Q: What does PBEsol+D3(BJ) give for Hg2TeS in P-4m2?
A: The energy of mixing ΔE$_{mix}$ (reference states: HgTe and HgS, both in space group F$\bar{4}$3m) is 29.58 meV atom⁻¹.